{"formula": "MgO (magnesia)", "case": "substitutional nickel on the magnesium site, +2 charge state, 1 × 10²⁰ defects per cm³, excluding phonon scattering by free carriers", "xc": "r²SCAN + T-matrix and Boltzmann transport", "remark": "this method missed its lab check on dopants that give free carriers; the defect's scattering is probably a little low", "average inverse relaxation time for phonon-defect scattering at 2 THz (force-constant change ΔK only) [ns⁻¹]": 0.092, "average inverse relaxation time for phonon-defect scattering at 3 THz (force-constant change ΔK only) [ns⁻¹]": 0.43, "average inverse relaxation time for phonon-defect scattering at 4 THz (force-constant change ΔK only) [ns⁻¹]": 1.6, "average inverse relaxation time for phonon-defect scattering at 6 THz (force-constant change ΔK only) [ns⁻¹]": 29, "average inverse relaxation time for phonon-defect scattering at 8 THz (force-constant change ΔK only) [ns⁻¹]": 91, "average inverse relaxation time for phonon-defect scattering at 12 THz (force-constant change ΔK only) [ns⁻¹]": 140}
{"formula": "a-InGaZnO4 (low density, 4.75 g/cc)", "case": "O atom (bonded to 2 In and 1 Zn; to 2 In, 1 Ga and 1 Zn without the defect; 2.94 Å from the defect) at an O vacancy (charge 0; the missing O was bonded to 1 In and 1 Ga; nearest metals In at 1.6 Å, Ga at 1.6 Å, In at 3.2 Å, Zn at 3.6 Å and Ga at 3.8 Å)", "xc": "r²SCAN", "remark": "not checked against measurements; a learned potential made the glass; with the core hole its sign may differ", "initial-state contribution to the O 1s binding energy shift from the average over O atoms in the defect-free film [eV]": -0.02, "defect-induced initial-state shift in the O 1s binding energy of the same atom [eV]": -0.14}